| Formula | Symmetry | System | Method | Remark | Result |
|---|---|---|---|---|---|
| Hf2Si | I4/mcm | +1% axial strain in the [110] direction | GGA-PBEsol | - | average DOS within approximately ±0.2 eV of the Fermi level 0.405 states/eV per atom; strain-induced change in total energy 1.286 meV atom⁻¹; stress along the uniaxial loading direction (positive for tension) 2.295 GPa |
| Rb2ZnF6 | Fm-3m | - | HSE06 hybrid DFT | doubtful: a missing or small moment may come from starting with too little spin, or none | average DOS within approximately ±0.2 eV of the Fermi level 0.978 states/eV per atom |
| ordered Sn0.5Ge0.5 | Cmcm | keeping the AlGe lattice | HSE06 hybrid DFT | - | average DOS within approximately ±0.2 eV of the Fermi level 0.367 states/eV per atom; average electron speed at the Fermi level 12.63 10⁵ m/s |
| Zr2CN | Pmma | - | GGA-PBEsol | - | average DOS within approximately ±0.2 eV of the Fermi level 0.383 states/eV per atom |
| CrAu5 | P2/m | - | r2SCAN meta-GGA | not the ground state | average DOS within approximately ±0.2 eV of the Fermi level 0.323 states/eV per atom; spin polarization near the Fermi level 2.07 %; maximum local spin moment 3.992 μ_B |
| HfTe | P-6m2 | at 8 gigapascals | LAK | - | average DOS within approximately ±0.2 eV of the Fermi level 0.099 states/eV per atom |
| fluorite-type PtGa2 | Fm-3m | +2% uniaxial strain along [001], other dimensions held | r2SCAN meta-GGA | - | average DOS within approximately ±0.2 eV of the Fermi level 0.362 states/eV per atom; average electron speed at the Fermi level 11.08 10⁵ m/s; directionally averaged bare plasma frequency 8.387 eV; Drude ħω_p (ab-plane component) 8.283 eV; unscreened plasma frequency along c 8.592 eV; product of resistivity and electron mean free path, averaged over directions 8.205 10⁻¹⁶ Ω m² |
| CoNiZn2 | P4/mmm | - | r2SCAN+rVV10 | - | average DOS within approximately ±0.2 eV of the Fermi level 0.316 states/eV per atom; average electron speed at the Fermi level 5.871 10⁵ m/s; spin polarization near the Fermi level -9.62 %; maximum local spin moment 1.636 μ_B |